## Sr₂PdH₄ (I4/mmm)
PET-MAD-S 1.6 (machine-learned potential) results
C44: 12.96 GPa
VRH Poisson's ratio: 0.263
aggregate compressional wave velocity VP: 3.809 km s⁻¹
polycrystalline shear wave velocity: 2.161 km s⁻¹
Debye temperature from elastic wave velocities: 291.2 K

## TiPtGa (P6₃/mmc)
MACE-MPA-0 (machine-learned potential) results
C44: 34.51 GPa
VRH Poisson's ratio: 0.351
aggregate compressional wave velocity VP: 4.490 km s⁻¹
polycrystalline shear wave velocity: 2.150 km s⁻¹
Debye temperature from elastic wave velocities: 289.9 K

## FeRh₄ZnIn₂ (P4/mmm)
MACE-MPA-0 (machine-learned potential) results
C44: 88.10 GPa
VRH Poisson's ratio: 0.344
aggregate compressional wave velocity VP: 4.816 km s⁻¹
polycrystalline shear wave velocity: 2.346 km s⁻¹
Debye temperature from elastic wave velocities: 315.2 K

## LaAu₂CdGa₂ (P-3m1)
PET-OMat-S (machine-learned potential) results
C44: 29.13 GPa
VRH Poisson's ratio: 0.340
aggregate compressional wave velocity VP: 3.353 km s⁻¹
polycrystalline shear wave velocity: 1.652 km s⁻¹
Debye temperature from elastic wave velocities: 198.4 K